Simulation summary

DFT (PBEsol) run on alpha-Mg3Bi2 (space group P-3m1) finished: lattice constant a = 4.657 Å, c-axis lattice parameter = 7.332 Å, crystallographic density Dx = 5.919 g cm⁻³, average nearest-neighbor distance ⟨dNN⟩ = 2.954 Å [measured: a = 4.67, c = 7.4 Å (anti-La2O3 type (D5_2)), density 5.945 g/cm³ (298 K)]
DFT (PBE) run on VMoN2 (space group #166) (remark: doubtful: it includes the strain energy of another functional's geometry) finished: enthalpy of formation = -0.57 eV per atom
MACE-MPA-0 (machine-learned potential) run on LiPdAl2 (space group #225) (remark: without LO-TO splitting) finished: highest Γ-point phonon frequency = 430 1/cm
DFT (PBE) run on Tb3Co9Ga4 (space group #221) finished: enthalpy of formation = -0.18 eV per atom
PW91 run on ordered In0.5Al0.5P (space group #115), (001) plane strained biaxially by +0.8% finished: min. optical phonon freq. at Γ (imag. as negative) = 101.5 1/cm
DFT (r2SCAN) run on ReMoO6 (space group #10) finished: electronic DOS in a window of about ±0.4 eV centered on the Fermi energy = 0.206 states/eV per atom
DFT (PBEsol) run on Nd2CuO4 (space group I4/mmm), +1.5% biaxial strain in the (001) plane, other dimensions held finished: net spin moment = 0.80 μB/atom
DFT (r2SCAN) run on La4InSnSi4 (space group #83), at 4.5 GPa finished: electronic DOS in a window of about ±0.2 eV centered on the Fermi energy = 0.425 states/eV per atom
DFT (PBEsol) run on CoZnO2 (space group R-3m), started as R-3m finished: crystallographic density Dx = 6.902 g cm⁻³, average nearest-neighbor distance ⟨dNN⟩ = 2.110 Å, lattice constant a = 2.931 Å, c-axis lattice parameter = 15.17 Å, shortest Co nearest-neighbor distance = 2.115 Å
DFT (PBEsol) run on CuAuAg6In4 (space group #8) finished: enthalpy of formation = -0.06 eV per atom
DFT-LDA run on CdI2-type VTe2, uniaxial strain ∥ [0001]: +3%, transverse dimensions constant finished: electronic DOS in a window of about ±0.2 eV centered on the Fermi energy = 0.735 states/eV per atom, mean carrier speed at the Fermi energy = 2.991 10⁵ m/s, spin polarization around the Fermi energy = 0.73 %, max. atomic spin moment ms = 0.770 μ_B, strain energy per atom = 2.296 meV/atom, σ_uniaxial (tensile > 0) = 0.807 GPa
PET-OMat-S (machine-learned potential) run on half-Heusler TiCoSb finished: atomic volume = 17.0 A^3/atom